Relaxed structures from a DFT study of Sb on Zn's site in ZnTe (F-43m)

They can include metastable forms and reference structures, such as a clean host or a free molecule. Learned potentials proposed many of the starting structures, and made any amorphous part.

A periodic cell (SbTe128Zn127, charge +2, net moment 1 μB), relaxed in HSE06:
256
Lattice="-12.2927 12.2927 12.2927 12.2927 -12.2927 12.2927 12.2927 12.2927 -12.2927" pbc="T T T"
Te 10.744 10.741 -7.699
Zn 15.387 9.19 -6.169
Zn 12.372 12.206 -6.233
Zn 9.131 15.447 -6.234
Zn 6.15 6.147 -6.139
Zn 9.22 9.198 -6.145
Te 10.632 13.707 -4.731
Te 7.682 4.608 -4.609
Te 10.754 7.671 -4.612
Te 16.906 7.675 -4.61
Te 7.666 10.74 -4.622
Te 13.833 10.725 -4.614
Te 7.651 16.907 -4.614
Zn 6.145 3.073 -3.073
Zn 12.292 3.073 -3.074
Zn 18.438 3.073 -3.073
Zn 3.07 6.144 -3.071
Zn 9.215 6.135 -3.069
Zn 15.368 6.135 -3.078
Zn 6.128 9.202 -3.063
Zn 12.292 9.178 -3.074
Zn 6.104 15.366 -3.074
Zn 9.13 12.205 -2.992
Te 7.682 1.539 -1.538
Te 13.828 1.539 -1.537
Te 19.975 1.538 -1.539
Te 4.608 4.609 -1.539
Te 10.755 4.607 -1.537
Te 16.901 4.607 -1.538
Te 7.677 7.675 -1.538
Te 13.83 7.671 -1.535
Te 10.751 10.724 -1.532
Te 4.601 10.751 -1.538
Te 7.65 13.825 -1.532
Te 4.597 16.904 -1.536
Zn 12.296 0.012 0.003
Zn 18.443 0.008 0
Zn 3.076 3.069 -0.012
Zn 9.221 3.07 -0.003
Zn 15.363 3.076 -0.002
Zn 6.141 6.138 0
Zn 12.287 6.134 0.003
Zn 18.434 6.147 -0.008
Zn 3.064 9.215 0
Zn 9.196 9.189 0.022
Zn 15.363 9.198 -0.002
Zn 6.115 12.27 0.022
Zn 3.06 15.361 0.003
Zn 0.002 18.437 -0.002
Zn 6.124 18.437 -0.002
Zn 3.072 21.508 -0.009
Zn 12.21 12.204 0.089
Zn 9.13 15.284 0.088
Te 7.682 -1.534 1.536
Te 13.828 -1.529 1.54
Te 4.613 1.537 1.529
Te 10.756 1.539 1.536
Te 16.898 1.536 1.533
Te 23.047 1.535 1.524
Te 1.537 4.611 1.524
Te 7.686 4.611 1.532
Te 13.827 4.607 1.536
Te 19.97 4.609 1.529
Te 4.609 7.683 1.534
Te 10.756 7.675 1.541
Te 16.902 7.68 1.536
Te 1.536 10.76 1.532
Te 7.676 10.75 1.542
Te -1.535 13.83 1.536
Te 4.601 13.83 1.541
Te 1.533 16.902 1.536
Te 4.606 19.975 1.536
Te 1.535 23.044 1.529
Te 13.84 10.739 1.553
Te 10.751 13.825 1.568
Te 7.666 16.914 1.552
Zn 3.094 -0.022 3.043
Zn -0.001 3.073 3.032
Zn 12.303 -3.056 3.09
Zn 18.446 -3.066 3.08
Zn 9.227 0 3.068
Zn 15.365 0.008 3.077
Zn 21.513 0.002 3.051
Zn 6.163 3.062 3.055
Zn 12.292 3.073 3.073
Zn 18.421 3.084 3.056
Zn 3.07 6.145 3.051
Zn 9.218 6.138 3.077
Zn 15.357 6.147 3.068
Zn -0.012 9.237 3.055
Zn 6.137 9.212 3.081
Zn 12.281 9.202 3.091
Zn 3.064 12.292 3.078
Zn 9.196 12.27 3.103
Zn -0.001 15.366 3.073
Zn 6.128 15.355 3.09
Zn -3.066 18.439 3.077
Zn 3.073 18.431 3.068
Zn 0.01 21.495 3.056
Te 7.682 -4.61 4.612
Te 13.828 -4.606 4.617
Te 4.614 -1.542 4.604
Te 10.754 -1.533 4.613
Te 16.899 -1.536 4.61
Te 1.54 1.532 4.579
Te 7.689 1.537 4.605
Te 13.826 1.537 4.61
Te 19.959 1.525 4.594
Te -1.542 4.614 4.578
Te 4.626 4.621 4.592
Te 10.757 4.609 4.61
Te 16.894 4.609 4.605
Te 1.547 7.7 4.592
Te 7.685 7.683 4.609
Te 13.829 7.679 4.614
Te -1.537 10.764 4.605
Te 4.609 10.759 4.609
Te 10.756 10.752 4.617
Te -4.607 13.829 4.613
Te 1.534 13.831 4.61
Te 7.677 13.83 4.617
Te -1.537 16.9 4.61
Te 4.605 16.903 4.613
Te -4.611 19.973 4.609
Te 1.535 19.968 4.605
Zn 9.227 -3.078 6.145
Zn 6.175 -0.022 6.124
Zn 12.294 0.002 6.148
Zn 18.416 0.002 6.148
Zn 3.161 2.993 6.058
Zn 9.23 3.069 6.143
Zn 15.353 3.078 6.143
Zn 6.167 6.145 6.148
Zn 12.289 6.144 6.148
Zn -0.081 6.235 6.057
Zn 18.408 6.169 6.124
Zn -3.097 9.25 6.124
Zn 3.07 9.241 6.148
Zn 15.357 9.224 6.146
Zn -0.006 12.304 6.143
Zn -3.072 15.369 6.148
Zn 3.07 15.363 6.148
Zn 0.004 18.427 6.142
Zn 6.15 18.431 6.145
Zn 12.296 -6.143 6.158
Zn 15.365 -3.069 6.154
Zn 9.218 9.215 6.154
Zn 6.141 12.292 6.154
Zn 12.287 12.289 6.158
Zn 9.215 15.361 6.158
Te 1.662 4.737 7.555
Te 7.682 -7.684 7.685
Te 13.828 -7.683 7.686
Te 10.756 -4.61 7.685
Te 16.898 -4.613 7.682
Te 7.69 -1.541 7.683
Te 13.826 -1.536 7.683
Te 4.639 1.532 7.678
Te 10.758 1.537 7.683
Te 16.889 1.535 7.681
Te 7.694 4.611 7.681
Te 13.825 4.609 7.683
Te -1.542 7.714 7.678
Te 4.626 7.7 7.671
Te 10.757 7.683 7.684
Te 16.894 7.687 7.683
Te -4.615 10.764 7.683
Te 1.537 10.768 7.681
Te 7.686 10.76 7.682
Te -7.684 13.83 7.685
Te -1.537 13.832 7.683
Te 4.608 13.831 7.684
Te 1.535 16.899 7.683
Zn 3.16 -0.088 9.139
Zn -3.162 6.234 9.139
Zn 12.292 -9.219 9.219
Zn 9.221 -6.149 9.216
Zn 6.163 -3.091 9.208
Zn 12.292 -3.073 9.219
Zn 9.23 -0.003 9.215
Zn 15.353 -0.003 9.224
Sb 0.002 3.074 9.219
Zn 6.186 3.073 9.219
Zn 12.291 3.073 9.219
Zn 9.23 6.15 9.224
Zn 15.353 6.15 9.215
Zn -6.165 9.237 9.208
Zn 6.163 9.237 9.23
Zn 12.292 9.22 9.219
Zn -0.001 9.261 9.219
Zn -3.077 12.304 9.215
Zn 3.076 12.304 9.224
Zn 9.221 12.295 9.222
Zn 3.16 6.234 9.298
Te 10.755 -7.683 10.753
Te 7.686 -4.614 10.757
Te 13.827 -4.61 10.754
Te 4.625 -1.553 10.767
Te 10.757 -1.536 10.755
Te 7.694 1.535 10.757
Te 13.825 1.537 10.755
Te 4.639 4.614 10.759
Te 10.758 4.61 10.756
Te -4.627 7.699 10.767
Te 1.54 7.713 10.759
Te 7.689 7.687 10.755
Te 13.826 7.683 10.755
Te -7.688 10.76 10.757
Te -1.539 10.768 10.757
Te 4.613 10.764 10.755
Te 10.756 10.756 10.754
Te 1.658 1.411 10.881
Te -1.662 4.731 10.879
Zn 9.215 -9.215 12.281
Zn 12.287 -6.143 12.281
Zn 9.218 -3.069 12.284
Zn 6.167 0.002 12.291
Zn 12.289 0.002 12.29
Zn 9.23 3.078 12.296
Zn 6.175 6.168 12.314
Zn -3.072 9.241 12.291
Zn 3.094 9.249 12.314
Zn 9.227 9.224 12.293
Zn -6.143 12.292 12.284
Zn 3.159 3.153 12.379
Zn 0.079 6.233 12.379
Te 10.756 -4.606 13.821
Te 7.685 -1.537 13.829
Te 4.625 1.525 13.845
Te 7.689 4.609 13.833
Te -1.549 7.699 13.844
Te 4.614 7.688 13.834
Te 10.754 7.679 13.825
Te 7.682 10.756 13.826
Te 1.54 4.614 13.859
Zn 9.196 -6.124 15.335
Zn 6.138 -3.066 15.358
Zn 3.071 0.002 15.387
Zn 9.218 0.008 15.361
Zn -0.001 3.073 15.407
Zn 6.163 3.084 15.383
Zn -3.072 6.145 15.387
Zn 3.094 6.168 15.395
Zn -6.14 9.212 15.358
Te 7.677 -4.604 16.897
Te 4.609 -1.537 16.905
Te 1.537 1.535 16.914
Te -1.539 4.611 16.914
Te 4.613 4.609 16.91
Zn 6.141 0.008 18.438
Zn 3.076 3.078 18.45
Te 1.535 -1.536 19.978
Te -1.537 1.537 19.978
Zn 3.07 0.002 21.509
Te 1.535 1.537 23.046
Zn 0.003 -0.003 24.573

A periodic cell (SbTe128Zn127, charge +1), relaxed in HSE06:
256
Lattice="-12.2927 12.2927 12.2927 12.2927 -12.2927 12.2927 12.2927 12.2927 -12.2927" pbc="T T T"
Zn 12.29 12.286 -12.285
Te 13.829 10.753 -10.753
Zn 12.292 9.219 -9.22
Zn 9.224 12.295 -9.218
Te 7.688 7.682 -7.682
Te 13.829 7.686 -7.686
Te 10.755 10.753 -7.686
Te 7.687 13.832 -7.684
Zn 12.29 6.153 -6.153
Zn 12.295 12.286 -6.154
Zn 6.162 6.144 -6.144
Zn 18.422 6.135 -6.135
Zn 9.224 9.222 -6.145
Zn 15.361 9.217 -6.145
Zn 6.163 12.304 -6.135
Te 7.689 4.607 -4.607
Te 13.83 4.621 -4.621
Te 19.974 4.608 -4.608
Te 4.643 7.672 -4.576
Te 10.756 7.684 -4.61
Te 16.898 7.684 -4.607
Te 7.687 10.755 -4.607
Te 13.828 10.755 -4.61
Te 4.611 13.831 -4.608
Te 10.754 13.818 -4.622
Te 7.679 16.899 -4.616
Zn 6.144 3.076 -3.076
Zn 12.286 3.097 -3.097
Zn 18.436 3.071 -3.071
Zn 3.075 6.144 -3.057
Zn 15.361 6.148 -3.072
Zn 9.221 6.151 -3.074
Zn 12.292 9.22 -3.073
Zn 3.084 12.304 -3.057
Zn 9.224 12.291 -3.072
Zn 6.148 15.368 -3.071
Zn 3.071 18.444 -3.072
Zn 6.17 9.226 -3.049
Te 13.839 1.57 -1.57
Te 1.538 1.525 -1.525
Te 7.681 1.538 -1.538
Te 19.981 1.54 -1.54
Te 4.612 4.607 -1.53
Te 10.756 4.614 -1.539
Te 16.905 4.616 -1.54
Te 1.538 7.682 -1.532
Te 7.694 7.682 -1.525
Te 13.827 7.684 -1.536
Te 4.612 10.755 -1.532
Te 10.757 10.755 -1.536
Te 1.535 13.832 -1.532
Te 7.679 13.823 -1.54
Te 4.603 16.899 -1.54
Te 1.535 19.977 -1.536
Zn 12.25 0.078 -0.078
Zn 6.129 0.012 -0.012
Zn 18.455 0.003 -0.003
Zn 3.068 3.074 0.002
Zn 9.207 3.09 -0.012
Zn 15.368 3.089 -0.003
Zn -0.002 6.145 0.005
Zn 6.145 6.151 0.002
Zn 12.29 6.151 -0.002
Zn 3.075 9.222 0.005
Zn 9.226 9.222 0.007
Zn 15.358 9.217 0.007
Zn 0.002 12.294 0.005
Zn 6.147 12.291 0.005
Zn 12.294 12.288 -0.002
Zn 9.216 15.35 -0.003
Zn 3.071 15.367 0.005
Zn 0.002 18.446 0.007
Zn 6.13 18.436 -0.003
Zn 3.068 21.514 -0.002
Te 13.994 -1.371 1.371
Te 7.666 -1.533 1.533
Te 19.98 -1.535 1.535
Te -1.536 1.536 1.538
Te 4.605 1.539 1.537
Te 10.753 1.553 1.534
Te 16.935 1.569 1.526
Te 1.535 4.61 1.537
Te 7.68 4.614 1.537
Te 13.83 4.615 1.535
Te -1.534 7.686 1.536
Te 4.609 7.684 1.537
Te 10.758 7.683 1.539
Te 1.534 10.753 1.536
Te 7.683 10.755 1.538
Te 13.826 10.756 1.539
Te -1.535 13.829 1.537
Te 4.598 13.818 1.535
Te 10.754 13.824 1.535
Te 1.535 16.903 1.538
Te 7.65 16.869 1.526
Te -1.537 19.978 1.539
Te 4.604 19.974 1.535
Zn 9.141 0.078 3.032
Zn 6.124 -3.073 3.073
Sb 12.292 -3.073 3.074
Zn 18.46 -3.073 3.073
Zn 3.068 0.002 3.071
Zn 15.443 0.077 3.115
Zn 0 3.073 3.073
Zn 6.122 3.098 3.067
Zn 12.292 3.095 3.073
Zn 18.463 3.097 3.08
Zn -3.066 6.153 3.076
Zn 3.066 6.154 3.07
Zn 9.217 6.151 3.071
Zn 15.367 6.151 3.075
Zn 0 9.219 3.073
Zn 6.146 9.22 3.073
Zn 12.292 9.22 3.073
Zn -3.066 12.285 3.07
Zn 3.066 12.286 3.076
Zn 9.217 12.288 3.075
Zn 6.122 15.342 3.08
Zn 0 15.366 3.073
Zn -3.069 18.437 3.071
Zn 3.068 18.437 3.075
Te 7.666 -4.613 4.613
Te 4.604 -1.535 4.611
Te 16.918 -1.534 4.613
Te 1.535 1.536 4.608
Te 7.649 1.57 4.62
Te 13.832 1.553 4.613
Te -1.536 4.61 4.609
Te 4.598 4.622 4.611
Te 10.754 4.615 4.611
Te 16.905 4.614 4.609
Te -4.609 7.684 4.609
Te 1.533 7.686 4.61
Te 7.683 7.684 4.608
Te 13.826 7.683 4.607
Te -1.534 10.753 4.61
Te 4.609 10.755 4.609
Te 10.758 10.756 4.607
Te -4.598 13.817 4.611
Te 1.535 13.829 4.609
Te 7.68 13.825 4.609
Te -1.536 16.903 4.608
Te 4.605 16.9 4.609
Te 13.996 -4.776 4.776
Te 10.589 -1.37 4.776
Zn 6.13 0.003 6.149
Zn -3.069 3.074 6.145
Zn 3.071 3.072 6.141
Zn 9.217 3.09 6.149
Zn 0.002 6.145 6.141
Zn 6.147 6.148 6.141
Zn -6.146 6.151 6.145
Zn 12.294 6.151 6.148
Zn -3.075 9.222 6.141
Zn 3.075 9.218 6.141
Zn 9.226 9.217 6.139
Zn 15.358 9.222 6.139
Zn -0.002 12.294 6.141
Zn 6.145 12.288 6.145
Zn 12.29 12.288 6.148
Zn -3.072 15.367 6.141
Zn 3.068 15.365 6.145
Zn 12.251 -6.224 6.224
Zn 9.142 -3.114 6.224
Zn 15.443 -3.032 6.224
Zn 12.334 0.078 6.224
Zn 15.377 3.09 6.158
Zn 9.208 15.349 6.158
Te 13.84 -7.716 7.716
Te 10.753 -4.613 7.699
Te 7.649 -1.526 7.716
Te 13.832 -1.534 7.699
Te 4.603 1.54 7.686
Te 10.745 1.57 7.716
Te 1.535 4.607 7.678
Te 7.68 4.616 7.686
Te 13.828 4.614 7.686
Te -1.538 7.682 7.678
Te 4.612 7.684 7.678
Te 10.757 7.684 7.682
Te 16.89 7.682 7.671
Te -4.613 10.755 7.678
Te 1.537 10.757 7.678
Te 7.694 10.757 7.671
Te 13.827 10.755 7.682
Te -7.68 13.823 7.686
Te -1.536 13.832 7.678
Te 4.612 13.832 7.677
Te 10.756 13.825 7.686
Zn 12.286 -9.244 9.244
Zn 9.208 -6.158 9.236
Zn 6.122 -3.08 9.244
Zn 12.292 -3.073 9.241
Zn 3.071 -0.005 9.219
Zn 9.216 0.003 9.236
Zn 0.006 3.049 9.195
Zn 6.148 3.071 9.217
Zn 12.299 3.097 9.244
Zn -3.076 6.144 9.203
Zn 3.084 6.135 9.203
Zn 9.224 6.148 9.219
Zn -6.171 9.226 9.195
Zn 0 9.219 9.198
Zn 6.17 9.213 9.195
Zn 12.292 9.22 9.22
Zn -3.085 12.304 9.203
Zn 3.075 12.295 9.203
Zn 9.221 12.288 9.221
Te -1.548 4.576 10.723
Te -4.644 7.672 10.723
Te 1.539 7.68 10.74
Te -1.54 10.759 10.74
Te 4.642 10.767 10.723
Te 10.756 -7.686 10.761
Te 7.68 -4.609 10.76
Te 4.598 -1.535 10.768
Te 10.754 -1.535 10.761
Te 1.535 1.532 10.753
Te 7.679 1.54 10.762
Te 4.611 4.608 10.754
Te 10.754 4.622 10.768
Te 7.687 7.684 10.753
Te -7.688 10.755 10.753
Te 10.756 10.755 10.757
Zn 0.041 6.068 12.215
Zn 3.15 9.178 12.215
Zn -3.152 9.261 12.215
Zn 9.221 -9.22 12.297
Zn 6.145 -6.145 12.297
Zn 9.217 -3.075 12.298
Zn 6.147 -0.005 12.294
Zn 3.084 3.057 12.281
Zn 9.224 3.072 12.294
Zn 6.163 6.135 12.281
Zn 9.224 9.218 12.291
Te -1.703 7.517 13.663
Te 7.694 -7.671 13.828
Te 4.609 -4.609 13.831
Te 7.683 -1.538 13.83
Te 4.612 1.532 13.83
Te 1.539 4.593 13.826
Te 7.687 4.607 13.83
Te 4.626 7.68 13.826
Zn 3.151 6.068 15.325
Zn 6.146 -3.073 15.366
Zn 3.075 -0.005 15.364
Zn 6.17 3.049 15.359
Zn 0 3.052 15.366
Zn -3.151 6.069 15.407
Te 4.609 -1.537 16.901
Te 1.538 1.532 16.904
Te -1.54 4.594 16.905
Te 4.643 4.576 16.913
Zn 6.145 -0.002 18.434
Zn 3.075 3.057 18.442
Zn 3.068 -0.002 21.511

A periodic cell (SbTe128Zn127, net moment 1 μB), relaxed in r2SCAN:
256
Lattice="-12.2286 12.2286 12.2286 12.2286 -12.2286 12.2286 12.2286 12.2286 -12.2286" pbc="T T T"
Zn 12.245 9.173 -9.159
Zn 9.172 12.223 -9.17
Te 7.643 7.644 -7.646
Te 13.765 7.637 -7.639
Te 10.704 10.699 -7.642
Zn 9.172 9.171 -6.116
Zn 15.281 9.17 -6.11
Zn 9.134 15.245 -6.107
Te 7.622 4.608 -4.584
Te 13.756 4.584 -4.585
Te 10.702 7.643 -4.589
Te 16.81 7.637 -4.594
Te 7.644 10.698 -4.586
Te 4.588 13.755 -4.586
Zn 6.109 3.059 -3.061
Zn 12.224 3.068 -3.053
Zn 18.35 3.062 -3.062
Zn 9.172 6.12 -3.06
Zn 15.286 6.112 -3.059
Zn 6.115 9.173 -3.057
Zn 12.229 9.17 -3.058
Zn 3.062 12.225 -3.057
Zn 9.174 12.227 -3.056
Zn 6.116 15.285 -3.055
Zn 3.06 18.339 -3.058
Te 7.632 1.535 -1.524
Te 13.747 1.581 -1.473
Te 4.585 4.583 -1.532
Te 10.695 4.594 -1.525
Te 16.814 4.585 -1.531
Te 7.647 7.645 -1.534
Te 13.76 7.643 -1.531
Te 4.589 10.699 -1.528
Te 10.7 10.696 -1.53
Te 1.535 13.757 -1.533
Te 7.646 13.757 -1.53
Te 4.585 16.811 -1.529
Te 1.532 19.87 -1.531
Zn 12.22 0.005 0.014
Zn 18.352 0.005 0.006
Zn 3.062 3.017 -0.041
Zn 9.17 3.058 0
Zn 15.29 3.094 0.036
Zn 21.399 3.052 -0.005
Zn 6.122 6.115 -0.01
Zn 12.231 6.12 -0.001
Zn 18.338 6.114 -0.007
Zn 3.055 9.166 -0.006
Zn 9.17 9.173 0.001
Zn 6.119 12.229 0.003
Zn 12.226 12.227 -0.003
Zn 3.062 15.28 0.001
Zn 0.009 18.341 -0.001
Zn 6.116 18.337 -0.003
Te 7.621 -1.529 1.55
Te 19.875 -1.532 1.53
Te 4.586 1.523 1.524
Te 10.695 1.535 1.539
Te 16.815 1.529 1.53
Te 22.924 1.514 1.518
Te 1.519 4.526 1.471
Te 7.645 4.587 1.526
Te 13.755 4.608 1.549
Te 19.861 4.577 1.518
Te 10.704 7.645 1.524
Te 4.606 7.652 1.514
Te 1.541 10.717 1.514
Te 7.645 10.698 1.526
Te -1.524 13.755 1.526
Te 4.587 13.755 1.526
Te 1.535 16.814 1.525
Te -1.502 19.865 1.55
Zn 3.111 6.029 2.938
Zn -0.083 9.223 2.938
Zn -0.008 3.039 3.048
Zn 6.123 3.048 3.048
Zn 9.181 6.115 3.049
Zn 0.004 15.291 3.05
Zn 6.1 -3.063 3.071
Zn 3.058 -0.001 3.056
Zn 9.171 -0.005 3.059
Zn 15.287 -0.003 3.054
Zn 12.232 3.059 3.061
Zn 18.341 3.053 3.058
Zn 15.291 6.127 3.07
Zn 6.088 9.22 3.083
Zn 12.228 9.173 3.056
Zn 3.11 12.198 3.083
Zn 9.168 12.229 3.052
Zn 6.119 15.278 3.052
Zn -3.051 18.343 3.062
Zn 3.062 18.338 3.056
Te 1.306 7.418 4.274
Te 4.578 -1.528 4.593
Te 10.704 -1.534 4.582
Te 16.807 -1.54 4.581
Te 1.529 1.528 4.584
Te 7.647 1.523 4.585
Te 13.762 1.525 4.583
Te 19.85 1.503 4.582
Te -1.59 4.521 4.569
Te 4.594 4.577 4.577
Te 10.703 4.584 4.586
Te 16.817 4.586 4.587
Te -4.583 7.639 4.584
Te 13.755 7.647 4.59
Te 7.657 7.652 4.565
Te -1.534 10.705 4.578
Te 4.544 10.654 4.626
Te 10.698 10.699 4.582
Te 1.541 13.766 4.565
Te 7.645 13.755 4.584
Te -1.527 16.813 4.586
Te 4.589 16.809 4.582
Zn 18.33 -6.102 6.108
Zn 9.172 -3.06 6.11
Zn 15.281 -3.066 6.111
Zn 0 0.001 6.116
Zn 6.115 -0.001 6.113
Zn 12.245 -0.017 6.108
Zn 18.329 -0.018 6.116
Zn 9.212 3.017 6.109
Zn 3.057 3.054 6.114
Zn 15.289 3.054 6.113
Zn -0.062 6.048 6.078
Zn 6.232 6.029 6.059
Zn -6.11 6.11 6.116
Zn 12.231 6.111 6.113
Zn -3.058 9.168 6.114
Zn 9.177 9.166 6.116
Zn 15.289 9.163 6.119
Zn -6.112 12.225 6.113
Zn 6.088 12.198 6.061
Zn 12.228 12.225 6.109
Zn -0.082 12.342 6.06
Zn -3.094 15.322 6.109
Zn 3.055 15.287 6.116
Zn 9.17 15.28 6.108
Zn 0.001 18.341 6.114
Zn 6.114 18.338 6.108
Sb 2.576 8.685 6.595
Te 10.702 -4.587 7.639
Te 16.81 -4.582 7.644
Te 1.527 -1.528 7.644
Te 7.643 -1.53 7.637
Te 13.765 -1.537 7.644
Te -1.526 1.527 7.646
Te 4.587 1.528 7.642
Te 10.726 1.503 7.645
Te -4.584 4.584 7.646
Te 1.54 4.605 7.63
Te 13.761 4.584 7.64
Te -7.639 7.637 7.644
Te 10.703 7.638 7.644
Te -1.507 7.65 7.629
Te -4.583 10.698 7.643
Te 7.656 10.717 7.63
Te 13.755 10.691 7.634
Te 4.606 13.766 7.629
Te 7.699 4.526 7.652
Te -1.585 13.81 7.652
Te 4.897 7.418 7.865
Te 1.306 11.004 7.865
Zn 9.172 -6.116 9.162
Zn 15.286 -6.118 9.169
Zn 6.101 -3.056 9.154
Zn 12.229 -3.061 9.169
Zn 3.055 0.001 9.171
Zn 9.178 -0.009 9.167
Zn 6.123 3.039 9.179
Zn 0.011 3.066 9.16
Zn 12.238 3.054 9.168
Zn 3.093 6.048 9.233
Zn -3.045 6.121 9.16
Zn 9.186 6.106 9.176
Zn -6.11 9.166 9.171
Zn -0.063 9.198 9.234
Zn 12.231 9.168 9.17
Zn -3.072 12.233 9.179
Zn 9.181 12.232 9.167
Zn 6.233 9.223 9.254
Zn 3.111 12.343 9.253
Te 10.695 -7.651 10.688
Te 7.621 -4.592 10.673
Te 13.756 -4.591 10.697
Te 4.584 -1.529 10.696
Te 10.702 -1.533 10.697
Te 1.525 1.527 10.697
Te 7.653 1.514 10.704
Te -1.521 4.59 10.692
Te 10.712 4.577 10.704
Te -4.583 7.636 10.698
Te 1.541 7.65 10.678
Te -7.64 10.694 10.696
Te 4.593 10.705 10.705
Te 10.703 10.695 10.698
Te 7.645 13.755 10.695
Te 4.602 4.521 10.761
Te 7.7 7.63 10.756
Te -1.589 10.711 10.76
Zn 12.223 -6.123 12.213
Zn 3.058 -3.057 12.227
Zn 9.134 -3.056 12.187
Zn 6.112 -0.006 12.228
Zn 12.233 0.003 12.219
Zn -3.051 3.059 12.222
Zn 9.176 3.052 12.229
Zn 0.011 6.121 12.216
Zn 6.123 6.103 12.242
Zn -9.168 9.168 12.228
Zn 3.056 9.168 12.228
Zn -6.117 12.223 12.228
Zn 12.232 12.22 12.222
Zn 3.049 3.016 12.266
Zn -3.095 9.16 12.266
Zn 9.212 9.172 12.265
Te 10.643 -4.599 13.7
Te 4.588 -4.585 13.756
Te 1.528 -1.53 13.755
Te 7.641 -1.532 13.753
Te -1.527 1.528 13.753
Te 4.588 1.503 13.778
Te -4.582 4.583 13.753
Te 1.525 4.584 13.755
Te 7.653 4.577 13.767
Te -7.641 7.639 13.755
Te -1.527 7.636 13.754
Te 4.587 7.639 13.754
Te -10.695 10.698 13.756
Te 1.528 10.698 13.754
Zn 9.157 -6.126 15.277
Zn 6.117 -3.06 15.285
Zn 3.055 -0.018 15.299
Zn 9.165 0.005 15.277
Zn -0.003 3.056 15.284
Zn 6.112 3.053 15.287
Zn -3.055 6.108 15.284
Zn 3.055 6.11 15.281
Zn -0.001 9.166 15.281
Zn 6.115 9.169 15.282
Te 4.59 -1.54 16.822
Te 1.528 1.526 16.812
Te 7.641 1.529 16.814
Te -1.528 4.582 16.814
Te 4.584 4.586 16.811
Te -4.585 7.639 16.812
Te 1.527 7.637 16.809
Zn 3.058 3.054 18.339
Zn 0 6.111 18.34
Te -1.524 1.528 19.865
Te 4.588 1.525 19.866
Te -4.582 4.586 19.865
Te 1.531 4.584 19.867
Zn 3.063 -0.017 21.383
Zn 0.002 3.054 21.39
Te 1.526 1.503 22.902
